Relaxed structures from a DFT study of these cases:
- an O vacancy with added H near the interface of orthorhombic Hf0.5Zr0.5O2(100) on amorphous SiO2
- an O vacancy near the interface of orthorhombic Hf0.5Zr0.5O2(100) on amorphous SiO2

They can include metastable forms and reference structures, such as a clean host or a free molecule. Learned potentials proposed many of the starting structures, and made any amorphous part.

A periodic cell (HHf25O173Si37Zr25, charge +2, net moment 1 μB), relaxed in r2SCAN:
261
Lattice="11.3069 0 0 0.0483 11.343 0 0 0 25.8547" pbc="T T T"
O 9.673 8.01 0
O 11.171 10.281 0.03
O 2.812 6.006 0.067
O 6.731 1.097 0.162
O 4.705 7.795 0.226
O 9.299 1.908 0.295
O 0.316 6.766 0.298
O 7.156 8.82 0.285
O 2.439 10.863 0.334
O 4.86 4.187 0.435
Hf 1.045 4.952 0.935
Zr 2.432 1.86 0.963
Zr 9.091 4.136 0.95
Zr 4.603 5.949 1.25
Zr 11.315 8.604 1.168
Hf 3.649 9.541 1.345
Zr 6.861 10.74 1.271
Hf 10.48 0.628 1.426
Hf 5.901 2.822 1.358
Hf 8.222 7.427 1.403
O 1.953 8.442 1.75
O 8.813 10.741 1.721
O 4.264 1.598 1.8
O 10.9 3.703 1.842
O 6.535 6.268 1.875
O 2.023 3.44 2.449
O 7.687 3.352 2.436
O 0.959 1.105 2.472
O 5.374 10.139 2.477
O 3.217 5.619 2.631
O 8.862 5.647 2.594
O 9.93 7.949 2.551
O 6.512 1.061 2.742
O 4.2 7.956 2.734
O 11.067 10.25 2.669
O 0.705 6.165 2.918
O 5.3 4.016 3.045
O 7.512 8.685 3.001
O 3.046 10.734 3.02
O 9.799 1.621 3.112
Zr 0.268 2.877 3.633
Zr 2.421 7.355 3.608
Zr 4.678 0.585 3.687
Zr 7.047 5.133 3.657
Zr 9.295 9.729 3.711
Hf 7.975 1.842 4.024
Hf 3.438 4.103 4.008
Hf 10.309 6.323 4.007
Hf 5.7 8.607 4.025
Hf 1.254 10.927 3.996
O 3.501 2.021 4.462
O 10.33 4.268 4.512
O 1.255 8.821 4.451
O 8.096 11.118 4.524
O 5.859 6.553 4.577
O 0.515 1.315 5.045
O 7.304 3.582 5.069
O 2.776 5.851 5.113
O 9.583 8.126 5.061
O 5.082 10.362 5.059
O 1.687 3.59 5.238
O 8.465 5.856 5.25
O 6.17 1.321 5.317
O 3.93 8.113 5.269
O 10.749 10.411 5.26
O 4.7 4.298 5.724
O 0.206 6.554 5.697
O 6.968 8.823 5.719
O 2.493 11.105 5.705
O 9.173 2.035 5.766
Zr 2.315 1.834 6.31
Zr 9.103 4.098 6.312
Zr 4.505 6.385 6.271
Zr 0.113 8.66 6.274
Zr 6.872 10.924 6.316
Hf 10.378 0.649 6.63
Hf 8.211 7.478 6.586
Hf 3.671 9.714 6.632
Hf 5.858 2.905 6.676
Hf 1.347 5.156 6.676
H 6.44 6.265 7.105
O 1.956 8.572 7.12
O 4.15 1.764 7.196
O 10.935 4.026 7.182
O 8.702 10.829 7.166
O 0.841 1.146 7.609
O 9.941 7.962 7.635
O 7.627 3.462 7.731
O 3.133 5.675 7.689
O 5.433 10.249 7.685
O 4.327 7.969 7.829
O 11.053 10.235 7.83
O 1.99 3.413 7.944
O 8.686 5.759 7.856
O 6.547 1.182 7.971
O 7.539 8.537 8.312
O 9.777 1.764 8.42
O 5.248 4.016 8.4
O 0.755 6.284 8.351
O 3.081 10.828 8.378
Zr 2.525 7.453 8.896
Zr 9.234 9.746 8.91
Zr 4.772 0.653 8.997
Zr 0.189 2.898 8.982
Zr 6.965 5.185 9.008
Hf 10.215 6.423 9.202
Hf 1.234 10.84 9.164
Hf 5.729 8.723 9.297
Hf 7.958 1.924 9.374
Hf 3.427 4.05 9.368
O 5.725 6.615 9.619
O 1.218 8.781 9.64
O 10.296 4.363 9.82
O 8.283 11.281 9.949
O 3.542 1.989 9.992
O 0.634 1.227 10.126
O 9.624 8.158 10.23
O 2.736 5.837 10.258
O 5.159 10.473 10.282
O 7.317 3.707 10.431
O 8.432 5.978 10.441
O 10.723 10.391 10.376
O 3.919 8.209 10.504
O 6.199 1.465 10.639
O 1.613 3.56 10.64
O 7.054 8.965 10.92
O 4.692 4.32 11.036
O 11.32 6.551 11.023
O 2.265 10.849 11.123
O 9.179 2.21 11.16
Zr 2.197 1.559 11.543
Zr 9.062 4.288 11.549
Zr 4.457 6.422 11.452
Zr 0.165 8.676 11.466
Hf 10.039 0.422 11.699
Zr 6.761 10.967 11.711
Hf 1.248 5.282 11.881
Hf 8.263 7.58 11.857
Hf 5.905 3.05 12.148
O 6.393 6.425 12.133
O 1.878 8.224 12.259
Hf 3.384 9.534 12.331
O 10.885 4 12.539
O 0.301 1.491 12.625
O 8.497 11.111 12.591
O 3.04 5.81 12.848
O 9.916 8.205 12.891
O 3.504 0.973 12.968
O 8.782 5.832 13.025
O 11.016 10.339 12.963
O 5.207 10.39 13.12
O 6.111 1.275 13.161
O 7.45 3.838 13.235
O 4.622 7.789 13.158
O 1.906 3.284 13.293
Si 0.295 2.874 13.445
O 7.3 8.331 13.522
O 4.532 3.421 13.579
Si 6.112 7.285 13.56
Si 4.822 0.505 13.816
O 0.828 5.872 13.789
Si 10.371 9.29 14.043
Si 7.798 5.181 14.171
O 2.714 9.876 14.169
Si 2.309 6.128 14.345
Si 3.172 3.506 14.416
O 6.468 6.06 14.6
O 0.344 8.698 14.813
O 11.022 2.643 14.88
O 9.242 9.618 15.147
O 2.907 4.887 15.199
O 2.594 7.454 15.189
Si 1.907 8.927 15.19
O 4.775 0.667 15.435
O 2.869 2.334 15.488
O 8.654 4.98 15.512
O 0.365 0.245 16.006
Si 11.054 1.716 16.211
Si 4.111 1.828 16.395
O 9.513 7.344 16.422
O 5.061 3.154 16.537
O 9.503 1.533 16.615
Si 9.232 8.935 16.64
Si 9.409 5.762 16.732
O 1.825 9.525 16.705
O 10.802 4.979 17.003
Si 0.579 10.447 17.176
O 0.552 2.588 17.305
O 7.503 3.077 17.316
O 7.809 9.157 17.43
O 10.489 9.628 17.418
Si 6.047 3.595 17.748
O 3.682 1.404 17.901
Si 8.694 2.161 17.865
Si 11.094 3.789 18.081
O 6.116 5.176 18.123
O 8.666 5.585 18.139
O 0.918 11.23 18.55
O 8.049 0.952 18.703
O 9.748 3.088 18.692
Si 7.085 8.928 18.895
Si 7.344 5.822 19.003
O 5.561 2.786 19.061
O 5.467 9.09 19.173
O 0.721 4.333 19.251
O 7.303 7.392 19.297
Si 4.265 1.871 19.362
O 1.305 6.92 19.682
O 7.798 9.958 19.918
Si 8.443 0.067 19.99
Si 0.314 10.927 20.019
O 10.071 11.262 20.067
O 4.736 0.564 20.161
Si 1.129 5.437 20.317
O 0.522 9.36 20.273
O 3.3 2.677 20.407
O 7.458 5.067 20.421
O 3.087 8.758 20.434
Si 1.574 8.214 20.627
Si 4.699 8.824 20.596
O 2.537 5.078 21.004
O 0.979 0.483 21.143
O 5.041 4.448 21.209
O 7.984 0.881 21.286
O 5.202 7.465 21.333
Si 3.551 3.924 21.444
O 0.025 5.527 21.517
Si 4.699 0.174 21.734
Si 6.562 4.638 21.687
O 5.079 9.948 21.706
O 1.189 7.789 22.165
O 7.168 3.266 22.261
O 3.264 0.418 22.385
Si 7.23 1.672 22.434
Si 1.694 0.663 22.557
O 5.749 1.048 22.597
O 6.513 5.797 22.837
Si 0.389 6.487 22.765
Si 5.449 7.017 22.862
O 3.418 3.649 23.052
O 1.404 2.133 23.181
O 4.041 6.577 23.546
O 1.522 5.824 23.729
O 10.39 6.746 23.672
O 1.225 10.92 23.667
O 8.102 1.439 23.789
O 6.031 8.229 23.795
Si 2.528 2.843 24.139
Si 2.709 6.658 24.441
O 2.277 8.228 24.817
O 3.329 1.736 24.997
Si 1.126 11.103 25.249
Si 7.926 1.935 25.282
Si 10.163 6.451 25.262
Si 5.758 8.733 25.286
O 1.881 3.574 25.509
O 10.65 4.788 25.522
O 7.419 3.433 25.654
O 5.167 10.191 25.715
O 0.607 1.229 25.798
O 8.619 5.92 25.831

A periodic cell (HHf25O173Si37Zr25, charge +3), relaxed in r2SCAN:
261
Lattice="11.3069 0 0 0.0483 11.343 0 0 0 25.8547" pbc="T T T"
O 9.688 7.985 0.008
O 11.186 10.28 0.039
O 2.855 6.001 0.129
O 6.722 1.079 0.162
O 4.92 7.668 0.241
O 9.293 1.897 0.297
O 0.332 6.776 0.325
O 7.253 8.838 0.266
O 2.46 10.94 0.337
O 4.868 4.146 0.406
Zr 2.397 1.848 0.984
Zr 9.094 4.112 0.961
Hf 1.071 4.975 0.986
Hf 3.593 9.367 1.134
Zr 11.302 8.616 1.187
Zr 4.641 5.869 1.305
Zr 6.836 10.707 1.262
Hf 10.458 0.619 1.43
Hf 5.9 2.783 1.353
Hf 8.224 7.403 1.415
O 8.797 10.739 1.74
O 4.239 1.601 1.785
O 10.908 3.685 1.838
O 6.577 6.223 1.897
O 1.882 8.451 1.863
O 7.672 3.326 2.44
O 5.325 10.086 2.411
O 0.934 1.092 2.467
O 2.017 3.409 2.454
O 3.173 5.588 2.642
O 8.881 5.612 2.6
O 9.916 7.932 2.56
O 6.474 1.031 2.744
O 4.177 7.905 2.679
O 11.045 10.239 2.679
O 0.688 6.128 2.933
O 5.276 4.053 3.003
O 7.492 8.671 2.99
O 3.014 10.708 2.989
O 9.781 1.614 3.116
Zr 4.61 0.517 3.635
Zr 0.245 2.854 3.64
Zr 2.42 7.341 3.618
Zr 7.054 5.111 3.664
Zr 9.276 9.715 3.714
Hf 7.944 1.811 4.025
Hf 3.426 4.077 4.014
Hf 10.302 6.303 4.018
Hf 5.665 8.589 3.983
Hf 1.256 10.892 3.983
O 3.498 1.996 4.458
O 10.318 4.248 4.523
O 1.238 8.801 4.483
O 8.079 11.097 4.528
O 5.837 6.533 4.562
O 0.509 1.286 5.043
O 5.069 10.332 5.04
O 7.287 3.553 5.069
O 2.763 5.824 5.127
O 9.565 8.104 5.066
O 1.675 3.565 5.24
O 3.907 8.091 5.246
O 6.166 1.293 5.333
O 8.447 5.834 5.252
O 10.723 10.389 5.267
O 4.697 4.276 5.718
O 0.191 6.533 5.71
O 6.942 8.795 5.707
O 2.492 11.086 5.699
O 9.165 2.016 5.763
Zr 2.307 1.809 6.301
Zr 9.092 4.073 6.311
Zr 4.498 6.362 6.256
Zr 0.093 8.643 6.275
Zr 6.854 10.896 6.305
Hf 10.368 0.63 6.621
Hf 8.19 7.461 6.578
Hf 3.659 9.693 6.623
Hf 5.849 2.874 6.671
Hf 1.339 5.134 6.673
H 6.429 6.248 7.103
O 1.944 8.559 7.128
O 4.135 1.75 7.208
O 10.921 4.011 7.189
O 8.685 10.816 7.167
O 0.83 1.128 7.613
O 9.917 7.947 7.64
O 7.615 3.44 7.732
O 3.126 5.655 7.69
O 5.414 10.233 7.694
O 4.318 7.949 7.822
O 11.042 10.216 7.834
O 1.976 3.397 7.944
O 8.672 5.741 7.856
O 6.525 1.163 7.986
O 7.519 8.533 8.314
O 9.764 1.747 8.424
O 5.24 4.007 8.399
O 0.747 6.275 8.35
O 3.068 10.812 8.371
Zr 2.512 7.43 8.88
Zr 9.218 9.741 8.9
Zr 4.753 0.634 8.999
Zr 0.173 2.886 8.977
Zr 6.952 5.166 9
Hf 10.203 6.41 9.192
Hf 1.221 10.843 9.155
Hf 5.714 8.712 9.29
Hf 7.941 1.909 9.368
Hf 3.42 4.035 9.353
O 5.719 6.611 9.621
O 1.222 8.777 9.655
O 10.296 4.359 9.826
O 3.532 1.978 9.989
O 8.261 11.263 9.952
O 0.609 1.22 10.139
O 9.616 8.149 10.23
O 2.733 5.82 10.253
O 5.113 10.449 10.322
O 7.308 3.694 10.431
O 8.426 5.965 10.436
O 10.711 10.383 10.372
O 3.9 8.194 10.505
O 6.189 1.448 10.649
O 1.605 3.547 10.636
O 7.039 8.954 10.927
O 4.687 4.307 11.037
O 11.33 6.558 11.017
O 2.268 10.861 11.098
O 9.169 2.201 11.161
Zr 4.459 6.398 11.446
Zr 2.188 1.565 11.54
Zr 9.054 4.277 11.547
Zr 0.137 8.681 11.453
Hf 10.047 0.43 11.694
Zr 6.766 10.968 11.717
Hf 8.259 7.561 11.837
Hf 1.244 5.268 11.86
O 6.395 6.408 12.135
Hf 5.905 3.043 12.153
O 1.897 8.258 12.243
Hf 3.442 9.56 12.235
O 10.885 4.002 12.529
O 0.294 1.487 12.647
O 8.505 11.11 12.592
O 3.025 5.819 12.837
O 9.898 8.196 12.884
O 3.506 0.965 12.957
O 8.785 5.829 13.019
O 11.006 10.321 12.952
O 4.625 7.783 13.141
O 5.203 10.386 13.136
O 6.113 1.269 13.171
O 7.449 3.837 13.242
O 1.904 3.291 13.284
Si 0.291 2.883 13.448
O 7.288 8.341 13.504
O 4.527 3.419 13.582
Si 6.108 7.276 13.554
Si 4.818 0.506 13.823
O 0.819 5.898 13.773
Si 10.347 9.28 14.037
O 2.671 9.851 14.08
Si 7.812 5.18 14.176
Si 2.303 6.136 14.336
Si 3.165 3.507 14.416
O 6.487 6.073 14.606
O 0.328 8.693 14.8
O 11.022 2.705 14.889
O 9.22 9.604 15.14
O 2.897 4.895 15.188
O 2.586 7.464 15.179
Si 1.892 8.931 15.159
O 4.749 0.665 15.438
O 2.852 2.338 15.486
O 8.677 4.99 15.512
O 0.356 0.294 15.958
Si 11.048 1.762 16.21
Si 4.088 1.827 16.403
O 9.53 7.354 16.445
O 5.038 3.152 16.549
O 9.497 1.563 16.605
Si 9.24 8.945 16.647
O 1.835 9.589 16.647
Si 9.415 5.77 16.746
O 10.805 5 17.049
Si 0.583 10.506 17.132
O 0.543 2.615 17.321
O 7.483 3.075 17.323
O 7.823 9.156 17.446
O 10.504 9.668 17.382
Si 6.026 3.582 17.765
O 3.653 1.394 17.902
Si 8.682 2.164 17.864
Si 11.082 3.799 18.122
O 8.638 5.586 18.134
O 6.091 5.159 18.157
O 0.913 11.322 18.489
O 8.056 0.936 18.69
O 9.726 3.092 18.702
Si 7.1 8.93 18.914
Si 7.327 5.813 19.018
O 5.544 2.75 19.065
O 5.486 9.096 19.193
O 0.678 4.32 19.326
O 7.306 7.386 19.305
Si 4.236 1.852 19.367
O 1.264 6.913 19.67
O 7.835 9.951 19.929
Si 8.467 0.069 19.985
Si 0.34 10.963 19.96
O 0.555 9.384 20.084
O 10.1 11.294 20.063
O 4.686 0.539 20.169
Si 1.155 5.444 20.346
O 3.275 2.671 20.408
O 7.465 5.067 20.438
O 3.091 8.727 20.405
Si 1.554 8.239 20.559
Si 4.698 8.809 20.602
O 2.623 5.129 20.919
O 1.037 0.445 21.12
O 5.072 4.373 21.223
O 8.007 0.883 21.279
O 5.21 7.451 21.339
Si 3.555 3.932 21.418
O 0.161 5.524 21.634
Si 4.696 0.163 21.746
Si 6.58 4.613 21.706
O 5.054 9.932 21.723
O 1.087 7.934 22.094
O 7.215 3.256 22.283
O 3.284 0.439 22.442
Si 7.251 1.659 22.433
Si 1.702 0.643 22.556
O 5.766 1.044 22.576
Si 0.436 6.617 22.796
O 6.496 5.768 22.852
Si 5.479 7.028 22.876
O 3.337 3.714 23.026
O 1.391 2.108 23.189
O 4.081 6.704 23.631
O 10.393 6.769 23.674
O 1.219 10.909 23.665
O 8.107 1.403 23.795
O 1.59 6.185 23.84
O 6.169 8.218 23.759
Si 2.493 2.88 24.117
Si 2.807 6.921 24.613
O 3.357 1.819 24.993
O 2.613 8.431 25.197
Si 1.129 11.107 25.245
Si 7.921 1.915 25.28
Si 10.182 6.44 25.251
Si 5.87 8.677 25.256
O 1.845 3.595 25.493
O 10.681 4.796 25.537
O 5.196 10.106 25.648
O 7.421 3.415 25.658
O 0.596 1.235 25.786
O 8.642 5.9 25.833

A periodic cell (HHf25O173Si37Zr25, charge -1), relaxed in r2SCAN:
261
Lattice="11.3069 0 0 0.0483 11.343 0 0 0 25.8547" pbc="T T T"
O 9.689 8 0.012
O 11.195 10.273 0.023
O 6.735 1.075 0.156
O 2.881 6.014 0.17
O 4.951 7.651 0.226
O 9.312 1.893 0.284
O 0.349 6.791 0.315
O 7.269 8.845 0.254
O 4.889 4.132 0.393
O 2.453 10.926 0.368
Zr 2.422 1.851 0.961
Zr 9.115 4.131 0.954
Hf 1.097 4.986 0.96
Hf 3.569 9.316 1.075
Zr 11.302 8.617 1.194
Zr 4.647 5.847 1.311
Zr 6.841 10.703 1.281
Hf 10.473 0.622 1.438
Hf 5.91 2.789 1.359
Hf 8.235 7.41 1.414
O 8.807 10.748 1.733
O 4.255 1.605 1.775
O 10.92 3.693 1.826
O 6.593 6.223 1.881
O 1.875 8.448 1.868
O 7.687 3.329 2.421
O 2.029 3.42 2.439
O 5.328 10.086 2.407
O 0.947 1.101 2.457
O 8.898 5.616 2.584
O 9.921 7.937 2.565
O 6.485 1.029 2.736
O 3.196 5.591 2.666
O 4.179 7.911 2.656
O 11.05 10.249 2.675
O 0.698 6.128 2.922
O 5.284 4.054 2.99
O 7.496 8.688 2.967
O 3.022 10.726 3.01
O 9.791 1.627 3.101
Zr 4.609 0.518 3.635
Zr 0.262 2.865 3.631
Zr 2.431 7.351 3.62
Zr 7.065 5.12 3.664
Zr 9.288 9.717 3.731
Hf 7.951 1.819 4.027
Hf 3.429 4.088 4.028
Hf 10.317 6.306 4.022
Hf 5.668 8.596 3.979
Hf 1.271 10.896 3.986
O 3.51 2.01 4.45
O 10.328 4.252 4.52
O 5.836 6.534 4.529
O 1.242 8.805 4.475
O 8.092 11.104 4.516
O 0.516 1.296 5.026
O 7.291 3.559 5.04
O 5.079 10.339 5.034
O 2.763 5.837 5.13
O 9.575 8.106 5.062
O 1.679 3.576 5.235
O 8.45 5.841 5.23
O 3.922 8.098 5.232
O 6.173 1.295 5.313
O 10.736 10.389 5.262
O 9.172 2.023 5.745
O 4.702 4.291 5.707
O 0.2 6.535 5.691
O 6.954 8.793 5.682
O 2.5 11.094 5.693
Zr 2.297 1.816 6.312
Zr 9.091 4.089 6.32
Zr 4.509 6.375 6.27
Zr 0.11 8.646 6.29
Zr 6.856 10.909 6.318
Hf 10.371 0.636 6.626
Hf 8.198 7.465 6.595
Hf 3.673 9.704 6.631
Hf 5.811 2.865 6.67
Hf 1.35 5.146 6.694
H 6.461 6.259 7.081
O 1.966 8.575 7.101
O 8.695 10.81 7.142
O 4.121 1.72 7.189
O 10.915 4.022 7.206
O 0.848 1.112 7.592
O 9.924 7.981 7.635
O 7.562 3.443 7.661
O 3.139 5.657 7.666
O 5.433 10.222 7.681
O 8.764 5.737 7.815
O 4.329 7.944 7.809
O 11.054 10.227 7.827
O 6.54 1.162 7.959
O 1.942 3.408 7.957
O 0.755 6.36 8.289
O 7.529 8.535 8.298
O 9.771 1.721 8.381
O 5.216 3.93 8.414
O 3.087 10.797 8.364
Zr 2.518 7.442 8.887
Zr 9.219 9.778 8.91
Zr 4.795 0.612 9.009
Zr 0.094 2.916 9.002
Zr 7.072 5.062 9.022
Hf 1.24 10.866 9.146
Hf 10.235 6.486 9.218
Hf 5.738 8.639 9.315
Hf 7.95 2.015 9.39
Hf 3.418 3.991 9.375
O 5.742 6.576 9.644
O 1.25 8.816 9.632
O 3.53 1.917 9.966
O 10.729 4.58 10.027
O 8.319 11.295 9.98
O 0.626 1.244 10.112
O 2.689 5.805 10.197
O 9.612 8.213 10.236
O 5.117 10.411 10.305
O 8.451 6.025 10.391
O 10.742 10.421 10.355
O 3.885 8.165 10.505
O 6.181 1.403 10.645
O 7.055 3.703 10.609
O 1.681 3.487 10.685
O 7.055 8.961 10.915
O 0.083 6.738 10.996
O 9.205 2.205 11.105
O 4.563 4.268 11.1
O 2.259 10.853 11.123
Zr 9 4.232 11.399
Zr 4.435 6.355 11.426
Zr 2.18 1.577 11.54
Zr 0.197 8.754 11.461
Hf 10.001 0.423 11.67
Zr 6.758 10.957 11.697
Hf 1.099 5.245 11.765
Hf 8.278 7.566 11.85
O 6.371 6.394 12.131
Hf 5.865 3.051 12.21
O 1.872 8.316 12.327
Hf 3.417 9.532 12.274
O 10.822 3.979 12.544
O 0.258 1.486 12.626
O 8.479 11.132 12.614
O 2.921 5.816 12.765
O 9.917 8.234 12.889
O 3.529 1.035 12.959
O 8.752 5.854 12.983
O 10.987 10.386 12.968
O 4.601 7.756 13.148
O 5.198 10.399 13.131
O 6.125 1.27 13.199
O 1.863 3.257 13.31
O 7.416 3.821 13.306
Si 0.249 2.876 13.433
Si 6.1 7.268 13.535
O 7.272 8.337 13.495
O 4.502 3.48 13.669
O 0.715 5.91 13.696
Si 4.815 0.515 13.813
Si 10.345 9.327 14.026
Si 7.811 5.19 14.138
Si 2.197 6.162 14.239
O 2.757 9.928 14.159
Si 3.102 3.55 14.419
O 6.492 6.081 14.611
O 0.322 8.794 14.834
O 11.015 2.679 14.899
O 2.515 7.471 15.115
Si 1.911 8.975 15.133
O 9.214 9.629 15.15
O 2.77 4.941 15.156
O 4.746 0.7 15.439
O 2.831 2.394 15.533
O 8.691 5.022 15.491
O 0.383 0.294 15.989
Si 11.063 1.757 16.217
Si 4.09 1.865 16.385
O 9.554 7.372 16.462
O 9.515 1.544 16.639
O 5.045 3.186 16.563
Si 9.253 8.96 16.638
Si 9.42 5.783 16.721
O 1.847 9.56 16.674
O 10.808 5.008 17.054
Si 0.605 10.483 17.139
O 0.537 2.619 17.345
O 7.499 3.091 17.315
O 10.502 9.683 17.405
O 7.832 9.16 17.454
Si 6.044 3.604 17.759
O 3.683 1.418 17.9
Si 8.688 2.174 17.869
Si 11.077 3.812 18.127
O 8.649 5.595 18.119
O 6.107 5.179 18.164
O 0.938 11.298 18.506
O 8.036 0.964 18.707
O 9.722 3.105 18.717
Si 7.108 8.925 18.913
Si 7.355 5.823 19.016
O 5.579 2.771 19.067
O 5.489 9.072 19.193
O 0.657 4.337 19.347
O 7.333 7.393 19.331
Si 4.273 1.864 19.356
O 1.278 6.912 19.698
O 7.818 9.966 19.931
Si 8.461 0.078 19.983
Si 0.338 10.959 19.965
O 10.091 11.29 20.028
O 4.74 0.547 20.146
O 0.544 9.38 20.119
O 3.311 2.667 20.407
O 7.487 5.062 20.431
Si 1.162 5.443 20.376
O 3.094 8.739 20.404
Si 1.559 8.244 20.585
Si 4.702 8.8 20.609
O 2.632 5.104 20.923
O 0.993 0.457 21.136
O 5.085 4.389 21.212
O 8.022 0.88 21.292
Si 3.576 3.92 21.438
O 5.198 7.447 21.354
Si 4.702 0.169 21.724
Si 6.592 4.623 21.7
O 0.188 5.531 21.672
O 5.071 9.94 21.706
O 1.107 7.937 22.116
O 7.219 3.255 22.265
O 3.272 0.432 22.365
Si 7.255 1.661 22.442
Si 1.7 0.669 22.559
O 5.766 1.048 22.563
O 6.518 5.777 22.839
Si 0.47 6.623 22.845
Si 5.474 7.021 22.899
O 3.385 3.685 23.035
O 1.404 2.15 23.146
O 4.099 6.67 23.655
O 10.415 6.788 23.69
O 1.237 10.936 23.668
O 8.109 1.407 23.795
O 6.177 8.224 23.75
O 1.628 6.198 23.871
Si 2.515 2.862 24.138
Si 2.839 6.947 24.674
O 3.314 1.74 24.962
O 2.675 8.481 25.154
Si 7.933 1.915 25.293
Si 10.196 6.456 25.28
Si 5.886 8.681 25.258
Si 1.146 11.108 25.259
O 1.876 3.595 25.49
O 10.689 4.809 25.526
O 7.442 3.418 25.637
O 5.215 10.11 25.633
O 0.597 1.234 25.779
O 8.643 5.912 25.822
